Simulation summary

formula; case; theory; result
aqueous species Cr(NO₃)(H₂O)₅²⁺; "octahedral, quartet, ligand bound by 1 O; ligand, in any protonation state: nitrate"; B3LYP-D4/C-PCM with 12 explicit outer waters; "d_av(Cr–O_ligand) 1.997 Å; average Cr–OH₂ bond length 2.002 Å; number of hydrogen bonds donated to outer-sphere water molecules 9; number of hydrogen bonds accepted from outer-sphere water molecules 3"
[Cr(HO₂)₂(H₂O)₄]⁺(aq); "octahedral, quartet, ligand bound by 2 O, protonated at O ×2; ligand, in any protonation state: peroxide"; B3LYP-D4/C-PCM with 12 explicit outer waters; "d_av(Cr–O_ligand) 1.940 Å; average Cr–OH₂ bond length 2.038 Å; number of hydrogen bonds donated to outer-sphere water molecules 8; number of hydrogen bonds accepted from outer-sphere water molecules 5"
[Cr(HO₂)(OH)(H₂O)₄]⁺(aq); "octahedral, quartet, ligand bound by 1 O, protonated at O; ligand, in any protonation state: peroxide"; B3LYP-D4/C-PCM with 12 explicit outer waters; "d_av(Cr–O_ligand) 1.936 Å; mean bond length ⟨Cr–OH⟩ 1.940 Å; average Cr–OH₂ bond length 2.029 Å; number of hydrogen bonds donated to outer-sphere water molecules 8; number of hydrogen bonds accepted from outer-sphere water molecules 5"